Computed values

SiO2(101) (α-cristobalite, single SiOH: 4.9 nm⁻²), C atom (in C2H6O2Si; bonded to 3 H and O; one of 2 alike) of the adsorbed product of the step O-Si(nPr)(OMe)2* + H → O-Si(OMe)2* + C3H8 (earlier: Si(nPr)(OMe)3 binds at O-H and loses OMe as MeOH), coverage 0.61 per nm² by r²SCAN+rVV10 (remark: the product may have lower forms) → bond length C-H 1.09 Å, bond length C-O 1.44 Å, height above the adsorbate-free surface's top heavy atom 1.7 Å
amorphous InGaZnO4 with 6.9 OH per nm², C atom (in C4H10Al; bonded to 2 H, C and Al; C-C 1.53 Å, C-Al 1.97 Å) of reacted AlEt3 (split into C4H10Al (on O) and C2H5 (on Ga)), coverage 0.86 per nm² by r²SCAN+rVV10 (remark: one small patch, and a learned potential made the glass; the surface is metastable, as it has a lower form; other products may be lower) → bond length C-H 1.10 Å, height above the adsorbate-free surface's top heavy atom 1.5 Å
clean Ru(0001), C atom (in C2H5; bonded to 3 H and C) of the adsorbed product of the step ZnEt2 → ZnEt* + Et*, coverage 0.99 per nm² by r²SCAN+rVV10 (remark: the product may have lower forms) → bond length C-H 1.09 Å, bond length C-C 1.54 Å, height above the adsorbate-free surface's top heavy atom 3.0 Å
gaseous 4-methylamino-3-penten-2-one (Hacnac), C atom (bonded to H and 2 C), isolated molecule by r²SCAN+rVV10 → bond length C-H 1.08 Å, shortest bond length C-C 1.38 Å, longest bond length C-C 1.43 Å
TaN(100) (cubic, clean, distorted), C atom (bonded to H and 2 O, and to N of the surface) of intact adsorbed HCOOH, coverage 0.65 per nm² by r²SCAN+rVV10 (remark: the thin slab distorts; the surface is metastable, as it has a lower form; at best metastable, as a reacted form is lower) → bond length C-H 1.10 Å, shortest bond length C-O 1.33 Å, longest bond length C-O 1.55 Å, bond length C-N (to the surface) 1.46 Å, height above the adsorbate-free surface's top heavy atom 1.6 Å
hydroxylated m-HfO2(-111) with terminal and bridging OH coverages of 2.3 and 2.3 nm⁻², C atom (in C5H7O2; bonded to H and 2 C) of reacted acetylacetone (enol) (split into C5H7O2 (on Hf) and H (on O)), coverage 0.76 per nm² by r²SCAN+rVV10 (remark: other products may be lower) → bond length C-H 1.08 Å, shortest bond length C-C 1.40 Å, longest bond length C-C 1.41 Å, height above the adsorbate-free surface's top heavy atom 2.0 Å
hydroxylated m-ZrO2(-111) at a bridging OH coverage of 4.5 nm⁻², C atom (in C2H5S; bonded to 2 H, C and S) of reacted EtSH (split into C2H5S (on Zr) and H (on O)), coverage 0.75 per nm² by r²SCAN+rVV10 (remark: other products may be lower) → bond length C-H 1.09 Å, bond length C-C 1.52 Å, bond length C-S 1.83 Å, height above the adsorbate-free surface's top heavy atom 1.7 Å
gaseous methoxytrimethylsilane (SiMe3(OMe)), C atom (bonded to 3 H and Si; one of 3 alike), isolated molecule by r²SCAN+rVV10 → bond length C-H 1.09 Å, bond length C-Si 1.87 Å